DFT-LDA predicts that indium monosulfide [F4̄3m] (at 1.5 GPa) (remark: doubtful: it includes the strain energy of another functional's geometry) has an enthalpy relative to the I4/mmm structure of 393.3 meV/atom.